DFT (PBEsol) run on cubic (zinc blende) Zn₀.₆₇Mg₀.₃₃O with 4.17 cation% substitutional Li and compensating O vacancies (2.08% of O sites), σ = 0, single SQS configuration, Zn₃₀Mg₁₆Li₂O₄₇ (remark: not checked against measurements) finished: lattice parameter a = 4.558 Å
DFT (r2SCAN) run on halite-type AlN with iron replacing 16.7% of the host cations, σ = 0, single SQS configuration, Al₄₀Fe₈N₄₈ (remark: not checked against measurements; an electronic state is unsure) finished: lattice parameter a = 4.079 Å
r²SCAN+rVV10 run on wz-AlN alloyed with As at an anion fraction of 2.08%, Al₄₈N₄₇As supercell, zero stress (remark: not checked against measurements) finished: lattice parameter a = 3.122 Å, c-axis length = 5.003 Å
r²SCAN+rVV10 run on rutile TiO2 with 4 V for Ti and 1 Ti vacancy in 12 formula units, lowest arrangement found, stress-free, space group P1, the ideal rutile cell's axes a ≤ b (remark: not checked against measurements; another form of the cell is lower in this method) finished: lattice parameter a = 4.581 Å, lattice parameter b = 4.581 Å, cell length c = 2.920 Å, V per formula unit = 30.64 Å3, maximum deviation of the cell angles from 90° = 0.1 degrees
r²SCAN+rVV10 run on rock salt AlN with Si on 4.17% of the cation sites and C on 4.17% of the anion sites, stress-free, one quasi-random Al46Si2C2N46 cell (remark: not checked against measurements) finished: lattice parameter a = 4.036 Å
DFT (LDA) run on polar orthorhombic (Pca21) ZrO₂ with Nd on 6.25% of the cation sites and compensating vacancies on 1.56% of the O sites, (111) film, in-plane biaxial strain +2%, a single quasi-random Zr₃₀Nd₂O₆₃ configuration (remark: not checked against measurements) finished: lattice parameter a = 5.269 Å, lattice constant b = 5.080 Å, c-axis length = 5.101 Å
DFT (r2SCAN) run on Cd-doped wurtzite ZnS with Cd on 16.7% of cation sites, σ = 0, single SQS configuration, Zn₄₀Cd₈S₄₈ (remark: not checked against measurements) finished: lattice parameter a = 3.865 Å, c-axis length = 6.332 Å
DFT (r2SCAN) run on AlN in the flat-layer P6_3/mmc-type hexagonal structure (planarity imposed), with Ca on 16.7% and Si on 16.7% of cation sites, in-plane lattice fixed to that of wurtzite (0001) at -2% biaxial strain, one Al₃₂Ca₈Si₈N₄₈ special quasirandom structure (remark: not checked against measurements) finished: lattice parameter a = 3.122 Å, c-axis length = 5.229 Å